DFT results

According to HSE06, the Vac_In× defect in InNi₄Y (F-43m) (24-atom cell, from the pure elements) (remark: doubtful: it includes the strain energy of another functional's geometry) has a defect formation enthalpy ΔHf of 1.6 eV.

According to r2SCAN, a neutral Pt-on-Ta antisite in Ta2RuPt (I4/mmm) (32-atom cell, from the pure elements) has a defect formation enthalpy ΔHf of -0.5 eV.